According to DFT-LDA, a 2D slab of Au1 S2 Sb2 has a work function of 4.72 eV.
At the GGA-PBEsol level, the (100) surface of AgCu7 [I4/mmm] (9.1 Å film) shows a surface energy of 1.66 J/m2.